Simulation summary

## GeSiO4 (space group Cm), Cm order with 50% unlike pairs
PBEsol+D3 results
remark: doubtful: it includes the strain energy of another functional's geometry
enthalpy of formation: -2.08 eV/atom

## Sc4InN5 (space group Immm)
PET-OMat-S (machine-learned potential) results
enthalpy of formation: -1.50 eV/atom

## GeSnO2 (space group P4mm)
r²SCAN+rVV10 results
enthalpy of formation: -1.26 eV/atom

## monoclinic strontium iron tungstate
PBE+U results
enthalpy of formation: -2.68 eV/atom

## Ba2YV3O8 (space group Cmmm)
PBE+U results
enthalpy of formation: -2.94 eV/atom

## MnHgPb (space group P-43m)
DFT (PBE) results
enthalpy of formation: 0.38 eV/atom

## TaSTe (space group P-6m2)
PBE+D3(BJ) results
enthalpy of formation: -0.71 eV/atom

## AuAlAsBr (space group R3m)
DFT (PBE) results
enthalpy of formation: -0.35 eV/atom